| Compound | System | Method | Remark | ²⁷Al quadrupolar coupling constant [MHz] | Voronoi spin population of the atom [electrons] |
|---|---|---|---|---|---|
| 2H-AlN | Mo substituting for Al, charge 0, spin 1/2, about Cs symmetry, nucleus: Al with 4 N at 1.87 to 1.89 Å, 3.19 Å from the atom with the most spin, mean of 2 alike | DD-PBE0 on HSE06 geometries | the ground state is unsure | -1.89 | 0.004 |